Calculated properties

m-hafnium oxide, Te substituting for O, on O bonded to 3 Hf at 2.08 Å on average, magnetization 0 μB per cell at charge +2 and 1 μB per cell at charge +1 by DD-r2SCAN (remark: it has rearranged away from the named sites; a lower electronic state was found; one charge is never the lowest (negative U); from an extrapolated curve; such barriers missed their lab check, and real ones can be far lower) => classical capture barrier from the configuration-coordinate curves (electron capture at charge +2) 0.28 eV